First-principles data

compound & space group & functional & electronic DOS in a window of about ±0.4 eV centered on the Fermi energy [states/eV per atom] \\
\hline
Ti$_2$Ir$_3$Rh$_3$ & P-6m2 & HSE06 hybrid DFT & 0.558 \\